| crystal | symmetry | method | remark | formation energy [eV per atom] | observed |
|---|---|---|---|---|---|
| orthorhombic Ta3NbRu2 | Amm2, no. 38 | r²SCAN | - | -0.31 | - |
| RbK2OCl | P4/mbm | HSE06 | - | -1.40 | - |
| monoclinic WMoSTeSe2 | Cm, no. 8 | vdW-DF-C09 | doubtful: it includes the strain energy of another functional's geometry | -0.57 | - |
| orthorhombic BaSrPd2Pb6 | Amm2, no. 38 | r²SCAN | - | -0.52 | - |
| tetragonal NbRhPtPd | I-4m2, no. 119 | PET-OMAD-S (machine-learned potential) | - | -0.56 | - |
| orthorhombic AgCu9 | Pmmm, no. 47 | MACE-MPA-0 (machine-learned potential) | - | 0.04 | - |
| Rh5Ge3 | Pbam | r²SCAN | - | -0.47 | - |
| Pd10ZnCuBi2 | I4/mmm | MS1 | doubtful: it includes the strain energy of another functional's geometry | -0.21 | - |
| Pd2NiTe4 | C2/m | PBEsol | - | -0.32 | - |
| orthorhombic Zn2Mg2S3Se | Pmm2, no. 25 | HSE06 | - | -1.20 | - |
| tetragonal NbCo2Al3 | P4/mmm, no. 123 | HSE06 | doubtful: it includes the strain energy of another functional's geometry | -0.42 | - |
| monoclinic In2Al5GaP6Sb2 | Pm, no. 6 | PET-OMAD-S (machine-learned potential) | - | -0.31 | - |
| wadsleyite (Mg2SiO4) | Imma | TPSS | doubtful: it includes the strain energy of another functional's geometry | -2.88 | formation enthalpy -2139 kJ/mol (wadsleyite, 298 K) |
| ZnHfN2 | R-3m | r²SCAN | - | -1.14 | - |
| SrSnS2 | Pmn21 | optB86b-vdW | doubtful: it includes the strain energy of another functional's geometry | -1.46 | - |
| tetragonal AgRa2ReS5O | I4mm, no. 107 | OFR2 | - | -1.11 | - |
| orthorhombic PtOF2 | Pca2_1, no. 29 | r2SCAN+D3(BJ) | - | -1.08 | - |
| monoclinic AgInSe2 | P2_1, no. 4 | LDA | doubtful: it includes the strain energy of another functional's geometry | -0.24 | AgInSe2 (I-42d): formation enthalpy -241.8 kJ/mol |
| rhombohedral SrTl2O2 | R-3m, no. 166 | r2SCAN+D3(BJ) | - | -1.66 | - |
| triclinic Au8ZnAl2 | P-1, no. 2 | PBEsol | - | -0.24 | - |
| orthorhombic Mn3ReAl2 | Amm2, no. 38 | SOGGA | - | -0.26 | - |
| monoclinic Ca2ScBiO6 | P2_1/c, no. 14 | SevenNet-l3i5+D3(BJ) (machine-learned potential) | - | -2.57 | - |
| monoclinic BiInSb2Se6 | Cm, no. 8 | MACE-MPA-0+D3(BJ) (machine-learned potential) | - | -0.40 | - |
| tetragonal Cs2KMoBrCl5 | I4mm, no. 107 | HSE06 | - | -1.73 | - |